{"formula": "amorphous Al2O3 with 7.2 OH per nm²", "case": "MoOF4 adsorbed on a full inhibitor layer of bis(dimethylamino)dimethylsilane (bound by SiMe2(NMe2)2 + H* → SiC4H12N* + C2H7N; 1.8 per nm²), less one molecule per cell,, 1.11 nm² cell", "xc": "r2SCAN+rVV10", "remark": "one patch of a glass that a learned potential made; the slab has a lower form", "shortest distance from the molecule's F to the surface's H [Å]": 1.89, "shortest distance from the molecule's Mo to the surface's O [Å]": 2.26, "precursor Mo height relative to the top of the undisturbed layer (highest heavy atom) [Å]": 0.0, "net Bader charge of the adsorbed molecule [e]": -0.13}